DFT results

formula  symmetry  case  method  remark  result
NaAlTe2  R-3m  -  r2SCAN meta-GGA  -  hole effective mass (harmonic mean over directions) 0.396 mₑ
yttrium scandium indium nitride (YScIn2N4)  R3m  uniaxial strain ε = -2% along [0001]  r2SCAN meta-GGA  -  E_strain 5.355 meV per atom; σ_uniaxial (tensile > 0) -6.374 GPa
sodium indium telluride (NaInTe2)  I-42d  -  optB88-vdW  -  elastic stiffness c33 17.27 GPa; elastic stiffness c44 9.84 GPa; Poisson's ratio (Voigt–Reuss–Hill average) 0.378; longitudinal wave speed c_L in a polycrystal 2.512 km s⁻¹; shear sound speed (polycrystalline) 1.114 km s⁻¹; Debye temperature from elastic constants 110.8 K
Mn8BC3  P422  -  LAK  -  electronic density of states near the Fermi level (within about 0.4 eV) 1.106 states/eV per atom
GaAl2P2As  P3m1  -  MVS  -  calculated direct gap E_g,dir 2.741 eV
N3Cl  Cmc21  -  HSE06+D3(BJ)  -  E_form 0.8 eV per atom
Ca4H6BrCl  C2/m  +1.5% (010) biaxial strain, out-of-plane dimension fixed  r2SCAN+D3(BJ)  -  E_strain 2.131 meV per atom; direction-averaged in-plane stress σ_ip (positive for tension) 1.546 GPa
lithium titanium telluride (LiTiTe2)  P-3m1  constrained to the LiScTe2 lattice  HSE06 hybrid DFT  -  magnetization M 0.2 μ_B/atom
Cd4BeSe2Te3  Imm2  -  DFT (PBEsol)  without LO-TO splitting  top zone-centre optical mode 434 cm⁻¹
intermetallic Pt5Au  P2/m  -  DFT (PBEsol)  -  volume 15 A^3/atom
lithium palladium hydride (Li2PdH6)  Fm-3m  -  MS1  -  CBM effective mass 0.40 mₑ
W2SSe3  P3m1  -  rVV10  doubtful: it relaxed to a cell whose proportions differ from the given one's by over 8%  volume 21 A^3/atom